DFT results

## bixbyite In2O3 [Ia-3], W on In's site next to a vacancy of In, charge +1, spin 1/2, on the In site with 6 O at a mean 2.18 Å and the In site with 6 O at a mean 2.19 Å, about C1 symmetry, nucleus: In with 6 O at 2.10 to 2.27 Å, 2.22 Å from the atom with the most spin
HSE06 results
remark: this charge is never the stable one; the sign means little, as η is near 1
¹¹⁵In nuclear quadrupole coupling constant: 188 MHz
EFG asymmetry parameter η: 0.99